r²SCAN predicts that substitutional Cd on the Al site (CdAl) (site 1 of 4) in Ti₅Mo₃Al₄N₄ [P3m1, trigonal] (x_Cd = 8.33%) has a unit-cell edge length a of 2.982 angstrom, a lattice constant c of 27.22 angstrom, a mean dopant-site bond length (CN = 12) of 2.936 angstrom and a per-atom volume change ΔV/V0 of 1.008 %.
r²SCAN predicts that CaYAuAg [F4̄3m, cubic] has a unit-cell edge length a of 7.208 angstrom, a density ρ of 7.695 g/cm3, a mean nearest-neighbour distance of 3.121 angstrom and a min. internuclear distance of 3.121 angstrom.
r²SCAN predicts that substitutional Ga on the Zn site (GaZn) in BaLaAu₂Zn₂ [P3̄m1, trigonal] (x_Ga = 12.5%) has a unit-cell edge length a of 4.623 angstrom, a lattice constant c of 8.355 angstrom and a mean dopant-site bond length (CN = 3) of 2.659 angstrom.
r²SCAN gives substitutional Zr on the La site (ZrLa) in double perovskite MgLa₂GeO₆ (site fraction 1/6) a unit-cell edge length a of 5.504 angstrom, a lattice constant c of 13.32 angstrom, a mean dopant-site bond length (CN = 3) of 2.210 angstrom and a per-atom volume change ΔV/V0 of -0.737 %.